At the rev-vdW-DF2 level, the reaction cyclo[C(C(CH)(CH2))CCHC(CH3)CHCH]* → cyclo[C(C(CH)(CH2))CCHC(CH2)CHCH]* + H* on Ru(10-15) (remark: not checked against measurements) shows a ΔE of reaction with adsorbates at infinite separation of -0.42 eV.
According to DFT-r2SCAN, the (F(O) + Fᵢ) complex in monoclinic zirconia [P2₁/c] (O site (3 × Zr, 2.05–2.16 Å), q = 0) (remark: such values missed their lab check) has an initial-state EB(defective) − EB(pristine) for O 1s, averaged over 2 atoms 3.3 Å from the defect center of -0.08 eV, an initial-state O 1s core-level shift ΔEB with respect to the perfect crystal for the atom at 3.5 Å from the defect centre of -0.09 eV, an initial-state O 1s core-level shift ΔEB with respect to the perfect crystal for the atom at 3.7 Å from the defect centre of 0.05 eV and an initial-state O 1s core-level shift ΔEB with respect to the perfect crystal for the atom at 4.5 Å from the defect centre of 0.17 eV.
According to a collision-limit estimate on PBE0-D3(BJ), the gas-phase reaction [AlCl2(NEt2)]2 → 2 AlCl2(NEt2) (remark: not checked against measurements) has a log10 of an upper bound on the high-pressure rate constant in s⁻¹ at 200 °C of -9.2, a log10 of an upper bound on the high-pressure rate constant in s⁻¹ at 300 °C of -4.0 and a log10 of an upper bound on the high-pressure rate constant in s⁻¹ at 400 °C of -0.4.
According to DFT-PBEsol, (P, N) co-doped rutile TiO₂ with 1 P replacing Ti and 1 N replacing O in 8 formula units (stress-free P1 cell, most stable atomic arrangement found, axes from the ideal rutile unit cell (a ≤ b)) (remark: the same calculation in r2SCAN+rVV10 missed its lab check; the cell is polar, so this may be a frozen ferroelectric's response; undoped rutile TiO2 comes out much too soft) has an a-axis soft-mode frequency of 97 cm⁻¹, a frequency of the soft mode polarized along b of 98 cm⁻¹, a soft-mode wavenumber along c of 156 cm⁻¹, a proportion of the ionic dielectric response along a arising from the soft phonon of 0.10, a fraction of the b-axis ionic permittivity due to the soft mode of 0.19 and a soft-mode share of the c-axis lattice permittivity of 0.24.
At the r²SCAN-D4/SMD//B3LYP-D4 level, SiF₃–CH₃ + HF₂⁻(aq) (Si–C cleavage, low-k SiCOH cluster model) (1 further explicit water, etchant at 1 mol/L, associative path) (remark: this method missed its lab check; the change with temperature is unreliable; B3LYP-D4 and ωB97M-V disagree, so the saddle may be misplaced; with so few waters the separated reactants lie too high, so the etchant seems too reactive) shows a log10 of the per-bond transition state theory rate in s⁻¹ at 80 °C in 1 M etchant of -4.6.
At the r²SCAN-D4//ωB97X-D3(BJ) level, the gas-phase dissociation Ru(allyl)2(cod) → Ru(allyl)(cod) + allyl (cod: 1,5-cyclooctadiene) (remark: not checked against measurements) shows a bond dissociation energy D_0 of 2.18 eV.
According to PW6B95-D3(BJ)//ωB97X-D3(BJ), the gas-phase formation of GeH₃OCHO and H₂ from GeH₄ and HCOOH by protonolysis (remark: the same calculation in ωB97M-V missed its lab check on activation energies) has a 298 K activation enthalpy for the singlet channel measured from the separated-reactant asymptote of 149.1 kJ/mol.
According to r²SCAN ΔSCF on r²SCAN+rVV10 geometries, a Si atom (bonded to 2 H and 2 Cl, and to N of the surface) of intact adsorbed SiH2Cl2 on amorphous Si₃N₄ with NH₂ and NH surface densities of 4.3 and 4.3 nm⁻², respectively (surface concentration Γ = 0.86 nm⁻²) (remark: its lab check passed, but had no case like this; one small patch, and a learned potential made the glass; the surface is metastable, as it has a lower form) has a binding energy Eb of the silicon 2p3/2 level with respect to the vacuum level of the surface without adsorbates (calibrated to one measured line) of 105.91 eV, a Si 2p3/2 relative binding energy (substrate line set to zero) of 0.68 eV, a Si 2p3/2 CLS in the initial-state approximation, relative to the substrate peak of 0.46 eV and a Si 2p3/2 final-state shift vs. the substrate line of 0.22 eV.
At the r²SCAN+rVV10 level, a free-standing (10-10) film of 6 cation layers cut from wurtzite (P63mc) AlN (2×1 cell, with 2 HF taken up on each face per 31 Å² cell) (remark: not checked against measurements) shows a mean Bader charge of the cations in cation layer 1, counted inward from the surface and averaged over the two faces of 2.43 e, a mean Bader charge of the cations in cation layer 2, counted inward from the surface and averaged over the two faces of 2.42 e and a mean Bader charge of the cations in cation layer 3, counted inward from the surface and averaged over the two faces of 2.42 e.
At the LAK on r²SCAN geometries level, an O atom (bonded to 2 In and 1 Ga; 2.54 Å from the defect) at an O vacancy (charge +2; the missing O was bonded to 2 In and 2 Zn; nearest metals Zn at 2.1 Å, In at 2.3 Å, In at 2.4 Å, Zn at 2.6 Å and Ga at 3.2 Å) in glassy InGaZnO₄ (remark: such values missed their lab check; a learned potential made the glass) shows a C_Q(¹⁷O) of 3.81 MHz.
According to DFT-HSE06, the (Sn(Si) + Oᵢ) complex in α-quartz silica [P3₂21] (charge +2, spin 1, about C1 symmetry, nucleus: O with 1 Si at 1.62 Å and 1 Sn at 1.94 Å, 2.61 Å from the atom with the most spin) has an isotropic hyperfine interaction with the oxygen-17 nucleus of -2.72 MHz, an A_dip(¹⁷O) (A∥ = A_iso + 2A_dip) of -2.26 MHz, a CQ(¹⁷O) of -5.88 MHz, a quadrupole asymmetry parameter of 0.45, a net spin within the atom's Voronoi cell of 0.022 electrons and a site-projected net spin of s character (PAW sphere) of 0.001 electrons.
At the HSE06 on r²SCAN geometries level, an In atom (neighbours O at 2.01, 2.04, 2.06 and 2.16 Å; nearest metal Ga at 3.13 Å; 2.31 Å from the defect) at an O vacancy (charge +1; the missing O was bonded to 2 In and 1 Ga; nearest metals In at 1.7 Å, Ga at 2.0 Å, In at 2.3 Å, In at 3.0 Å and In at 3.4 Å) in amorphous multicomponent oxide with In, Ga and Zn cations in a mole ratio of 3:1:1 (remark: not checked against measurements; a learned potential made the glass; it may ionize in a larger cell; this method's Ga and In couplings were 30 to 70% too small in two measured radicals; the isotropic part lacks core polarization; this form is never the stable one in HSE06) shows an A_iso(¹¹⁵In) of 247 MHz, a ¹¹⁵In hyperfine coupling tensor principal component (smallest in magnitude) of 234 MHz, a principal value of A(¹¹⁵In) with the second-largest magnitude of 236 MHz and a principal value of A(¹¹⁵In) with the largest magnitude of 271 MHz.
According to r²SCAN+rVV10, polar orthorhombic Hf₀.₅Zr₀.₅O₂ (S.G. 29, Pca21), 3.12% O site vacancies, uncompensated (film orientation (111), 0% biaxial strain, Hf₁₆Zr₁₆O₆₂ simulation cell, one quasi-random structure) (remark: not checked against measurements) has a one third of the trace of the static dielectric tensor at fixed strain of 22.9, a film k value (static, out-of-plane, fixed strain) of 22.9, an average high-frequency dielectric constant ε∞ of 5.29, an εaa(0) at fixed strain, a being the long axis of 20.4, a static dielectric constant along b at fixed strain of 24.7 and a static k value along the polar c axis at fixed strain of 23.6.
At the PBE0-D3(BJ)//ωB97X-D3(BJ) level, the gas-phase dissociative ionization e⁻ + Et2O → CH3CH2OCH2⁺ + CH3 + 2 e⁻ (parent molecule: diethyl ether) shows a thermochemical reaction threshold ΔE(0 K) of 10.46 eV.
At the RPBE on rescaled r²SCAN geometries level, a free-standing 1.84 nm thick (111) film of CoSi2 [Fm-3m] (18 atomic layers, both faces Si-terminated and cut 0.77 Å above the next Co layer, with 8.2 H atoms/nm² adsorbed in an ordered layer on the top face) (remark: not checked against measurements) shows an E_ads per H atom (vs. ½ H₂, negative = exothermic, ZPE excluded) of -0.20 eV.
At the LDA on r²SCAN+rVV10 geometries level, a wurtzite Al₀.₆₇Sc₀.₃₃N(0001) thin-film capacitor with its top and bottom Pt(111) electrodes shorted together (8 cation layers thick, ordered alloy with minority cations in zigzag chains, fcc Pt strained to match the film, abrupt interfaces, single domain) (remark: not checked against measurements) shows an internal electric field along the film normal (positive along the polarization) of 1.8 MV/cm.
At the DFT-HSE06 level, Ti_Mo + H adatom pair in a suspended 2H-MoS₂ monolayer (remark: a charge is only barely stable) shows a q at EF = E_VBM + Eg/2 of -1 e, a most positive stable charge state of 1 e and a lower end of the range of stable charges of -1 e.
At the DFT-r2SCAN level, an In atom (bonded to 5 O; 2.70 Å from the defect) at an O vacancy (charge 0; the missing O was bonded to 3 In and 1 Zn; nearest metals In at 1.7 Å, In at 1.9 Å, Zn at 2.2 Å, In at 2.7 Å and In at 3.5 Å) in amorphous In-Ga-Zn oxide (In:Ga:Zn = 5:1:3) (remark: not checked against measurements; a learned potential made the glass; with the core hole its sign may differ) shows a ΔEB(In 1s, initial state) with respect to the pristine-film In average of 0.17 eV and an initial-state indium 1s core-electron binding energy minus that of the same atom without the defect of -0.06 eV.
At the r²SCAN+rVV10 level, the etch step (*Si)3SiCl + HCl(g) → (*Si)2SiCl2 + *SiH (HCl breaking the Si-Si back bond) on H-terminated Si(111) with one H per top-layer Si atom (surface unit cell of 1.15 nm²) (remark: not checked against measurements) shows an adsorption energy E_ads prior to reaction, with negative values for exothermic adsorption of -0.18 eV.
According to DFT-r2SCAN, carbon [Fd3̄m] ([100] tensile test at a constant confining pressure of 4 GPa, other stresses relaxed, stress and strain measured from the hydrostatically compressed state) has a lateral strain normal to both the tensile axis and [010] at 1% elongation of -0.1 %, a lateral strain normal to both the tensile axis and [010] at 2.5% elongation of -0.2 %, a lateral strain normal to both the tensile axis and [010] at 5% elongation of -0.4 %, a lateral strain normal to both the tensile axis and [010] at 7.5% elongation of -0.5 %, a lateral strain normal to both the tensile axis and [010] at 10% elongation of -0.6 % and a lateral strain normal to both the tensile axis and [010] at 12.5% elongation of -0.5 %.
According to r²SCAN + Landauer transport, S at the symmetric Σ11 (113)[11̄0] tilt GB in face-centered cubic Ir (substitutional (Ir replaced), solute loading 1.17 atoms per nm²) (remark: this method missed its lab check on pure metals' clean boundaries; may not be converged) has a solute contribution to the specific grain boundary resistance of 0.059 fΩ m², an area-specific resistance of 0.343 fΩ m², a mean electron reflectivity of 41.1 % and an areal Landauer conductance of 1.199 ×10¹⁵ S/m².
According to DFT-r2SCAN, ZrCuGe [Pnma] (r2SCAN structure, axes b < a < c) has a product of bulk resistivity and electron mean free path for current along a, with constant mean free path of 14.3 ×10⁻¹⁶ Ω m², a product of bulk resistivity and electron mean free path for current along b, with constant mean free path of 24.7 ×10⁻¹⁶ Ω m², a resistivity–mean free path product for transport along c, constant-λ approximation of 25.2 ×10⁻¹⁶ Ω m² and a ρ0λ from the directionally averaged conductivity in the constant-mean-free-path approximation of 20.0 ×10⁻¹⁶ Ω m².
According to RPBE on rescaled rev-vdW-DF2 geometries, W in place of one Ti atom 5.1 Å below the Si/Ti-terminated Ti5Si3(0001) surface (remark: the same calculation in rev-vdW-DF2 missed its lab check on pure metals) has an energy to replace one titanium atom with tungsten using the elemental solids as reservoirs of 1.02 eV.
At the DFT-r2SCAN level, substitutional Ge on an Zn site with added H near the amorphous Al₂O₃/amorphous InGaZn₄O₇ interface (a-InGaZn₄O₇ side of interface 1, d = 2.3 Å) (remark: one site in one model; its depth differs with its charge; not checked against measurements) shows a binding energy relative to interstitial H 6.9 Å into amorphous InGaZn₄O₇, bound positive, Fermi level at the amorphous InGaZn₄O₇ valence band edge of -1.18 eV, an energy to release H to an interstitial site 6.9 Å into amorphous InGaZn₄O₇, Fermi level at mid-gap of amorphous InGaZn₄O₇ of -1.18 eV and a H dissociation energy to interstitial H 6.9 Å into a-InGaZn₄O₇, EF at the CBM of a-InGaZn₄O₇ of -1.18 eV.